Q: What does r2SCAN give for the Sr<sub>3</sub>MoO<sub>6</sub> (21-34) surface (R-3) (outermost layer Sr, subsurface SrO<sub>6</sub>, Sr and 2 Mo)?
A: The surface energy is 0.8 J/m².

Task: estimate the r2SCAN result for the (11-20) surface of CdZn4S5 (P3m1) (ending in CdZn4S5 over CdZn4S5).
Answer: surface energy 0.4 J/m²

Task: estimate the r2SCAN result for the CsCl-type PdBe (100) surface (outermost layer a half-occupied layer of Be, subsurface Pd).
Answer: surface energy 1.9 J/m²

Q: What does r2SCAN give for the HgCd<sub>2</sub>O<sub>3</sub> (110) surface (Imm2) (outermost layer a half-occupied layer of Hg, subsurface O)?
A: The surface energy is 0.9 J/m².

Task: estimate the r2SCAN result for the ScAlGe (010) surface (Cmcm) (outermost layer Sc, subsurface Ge).
Answer: surface energy 1.3 J/m²

Task: estimate the r2SCAN result for the (001) surface of Cu2RuO5 (C2/m) (ending in O over Ru).
Answer: surface energy 0.5 J/m²

Task: estimate the r2SCAN result for the WTeO<sub>6</sub> (10-11) surface (R-3) (outermost layer a half-occupied layer of Te, subsurface O).
Answer: surface energy 1.0 J/m²

Q: What does r2SCAN give for the BaPtGe<sub>3</sub> (100) surface (I4mm) (outermost layer BaPtGe<sub>3</sub>, subsurface BaPtGe<sub>3</sub>)?
A: The surface energy is 0.8 J/m².

Task: estimate the r2SCAN result for the tetragonal scheelite bismuth vanadate (112) surface (outermost layer O, subsurface O).
Answer: surface energy 0.5 J/m²

Q: What does r2SCAN give for the MgNb<sub>2</sub>O<sub>4</sub> (010) surface (Pbcm) (outermost layer a half-occupied layer of Mg, subsurface 2 O, 2 Nb, 2 O, Mg and 2 O)?
A: The surface energy is 1.5 J/m².

Task: estimate the r2SCAN result for the (101) surface of TiGa2 (I41/amd) (ending in Ga over Ga, Ga and Ti).
Answer: surface energy 1.7 J/m²

Task: estimate the r2SCAN result for the GdReB<sub>4</sub> (100) surface (Pbam) (outermost layer B (out of GdReB<sub>2</sub>), subsurface B, GdReB (out of GdReB<sub>2</sub>) and B).
Answer: surface energy 2.7 J/m²